Zr2IrAl8 in #123 by r²SCAN → imaginary dielectric function ε2 (interband only) at 0.5 eV 44, imaginary dielectric function ε2 (interband only) at 0.75 eV 30, imaginary dielectric function ε2 (interband only) at 1 eV 31, imaginary dielectric function ε2 (interband only) at 1.25 eV 24, imaginary dielectric function ε2 (interband only) at 1.5 eV 17, imaginary dielectric function ε2 (interband only) at 2 eV 19